Computed values

compound	case	method	remark	thermodynamic transition level ε(+1/-1) relative to the valence band maximum of amorphous InGa$_3$Zn$_2$O$_8$ [eV]
interstitial H near the interface of amorphous Al2O3 on amorphous InGa3Zn2O8	0.6 Å into the amorphous InGa3Zn2O8 from interface 1, bonded to 1 O at charge +1, bonded to 1 Zn at charge -1	HISS	one site in one model; one charge is only metastable; the glass itself may hold the carrier; the same calculation in HSE06 missed its lab check	4.19